First-principles data

At the r2SCAN on HSE06 geometries level, a Si-on-Ga substitution complexed with a N self-interstitial in wurtzite gallium nitride (space group P63mc, hexagonal) (charge +1, spin 1/2, about Cs symmetry, nucleus: Ga with 4 N at 1.96 Å, 2.9 Å from the atom with the most spin) (remark: the sign means little, as η is near 1) shows a CQ(⁶⁹Ga) of 3.92 MHz.

According to HSE06 hybrid DFT, an oxygen divacancy in β-gallium oxide (charge +1, spin 1/2, on the O site with 3 Ga at a mean 1.91 Å and the O site with 3 Ga at a mean 1.87 Å, about C1 symmetry, nucleus: Ga with 3 O at 1.87 to 1.91 Å and 1 Ga at 2.56 Å, 2.56 Å from the atom with the most spin) (remark: this charge is never the stable one) has a CQ(⁶⁹Ga) of 28.5 MHz, an EFG asymmetry parameter η of 0.29, an atomic spin population (Voronoi partitioning) of 0.135 electrons, a s-orbital spin population in the atom's PAW sphere of 0.045 electrons, an atomic p spin population ρp (PAW sphere) of 0.041 electrons and a d contribution to the site's PAW-sphere spin magnetisation of 0.001 electrons.

At the r2SCAN on HSE06 geometries level, a N-on-O substitution complexed with a N-on-O substitution in IGZO (InGaZnO4) (space group P2/m, monoclinic) (Ga and Zn ordered in rows, charge -1, spin 1/2, on the O site with 2 Ga and 2 Zn at a mean 2.03 Å and the O site with 2 Ga and 2 Zn at a mean 2.03 Å, about C1 symmetry, nucleus: Ga with 4 O at 1.87 to 2.19 Å and 1 N at 1.91 Å, 1.91 Å from the atom with the most spin) shows a CQ(⁶⁹Ga) of -21.7 MHz and an atomic spin population (Voronoi partitioning) of -0.008 electrons.

At the PBEsol on HSE06 geometries level, a Ga-on-Al substitution complexed with a Li-on-Al substitution in wurtzite aluminum nitride (charge -1, spin 1/2, about Cs symmetry, nucleus: Ga with 4 N at 1.92 to 1.97 Å, part of the defect, 1.93 Å from the atom with the most spin) shows a CQ(⁶⁹Ga) of 17.0 MHz and an atomic spin population (Voronoi partitioning) of -0.002 electrons.